1. Ag2GeSTe2 [No. 36]: r²SCAN calculated direct band gap 0.443 eV
2. Cd3Zn2Se2Te3 [R3m], (11-20) surface, 4.4 Å film: HISS E_vac − E_CBM 3.2 eV
3. SrAuP(11-20) surface [No. 187], 6.4 Å thick film: PBEsol calculated E_g 0.0 eV
4. K2PdS2 [No. 55]: EV93 effective mass of electrons 0.91 m_e